Simulation summary

- Al$_2$InAsSb$_2$ in #8: PET-OMat-S+D3(BJ) (machine-learned potential) lowest Γ-point phonon frequency excluding acoustic modes (imaginary reported as negative) 49.19 cm⁻¹
- V$_2$Nb$_5$ in #12: PBEsol lowest Γ-point phonon frequency excluding acoustic modes (imaginary reported as negative) 128.2 cm⁻¹
- Co$_2$Rh in #71: PBE lowest Γ-point phonon frequency excluding acoustic modes (imaginary reported as negative) 157.5 cm⁻¹
- Al$_5$Ag$_2$Ni in #25: PBEsol lowest Γ-point phonon frequency excluding acoustic modes (imaginary reported as negative) 57.83 cm⁻¹
- NiPtRu$_2$ in #47: optB88-vdW lowest Γ-point phonon frequency excluding acoustic modes (imaginary reported as negative) 122.9 cm⁻¹
- HfMoN2 in P-6m2: PBEsol lowest Γ-point phonon frequency excluding acoustic modes (imaginary reported as negative) 92.97 cm⁻¹
- graphite (C) in #194: r2SCAN+rVV10 lowest Γ-point phonon frequency excluding acoustic modes (imaginary reported as negative) 48.26 cm⁻¹
- LaSi2TaO8 in I-4m2: PBE lowest Γ-point phonon frequency excluding acoustic modes (imaginary reported as negative) 101.0 cm⁻¹, ε$_∞$ (isotropic average) 4.268, direction-averaged n(0) 2.066, n$_e$ − n$_o$ 0.084